With DFT (r2SCAN), we obtain for the (100) surface of PtNiSi2 (Pmn21) (3.5 Å film) a workfunction of 4.60 eV.
Calculations on a 2D slab of Sn2S2SeTe with DFT-PBE (remark: doubtful) yield a workfunction of 5.05 eV.
With DFT (LDA), we obtain for the (001) surface plane of titanium niobium nitride Ti2NbN3 (I4/mmm) (12.8 Å slab) a workfunction of 3.61 eV.
With DFT-PBEsol, we obtain for the (001) surface plane of strontium copper oxide Sr2CuO3 (Immm) (18.8 Å slab) a workfunction of 2.14 eV.
With DFT (r2SCAN), we obtain for body-centered cubic Li(110) surface (14.6 Å slab) a workfunction of 3.20 eV. In experiments on Li (bcc, Im-3m), the work function is 2.93 eV (298 K).
Calculations on FePtGeSi(100) surface (P21) (14.2 Å slab) with DFT-PBE (remark: doubtful) yield a workfunction of 4.62 eV.
With DFT (LDA), we obtain for a sheet of Nb5S8 (C2/m) (1 layer) a workfunction of 6.05 eV.
Calculations on a (11-20) film of ThPb (about 9 Å thick, with Sn for the outermost Pb) with DFT (r2SCAN) yield a workfunction of 3.23 eV.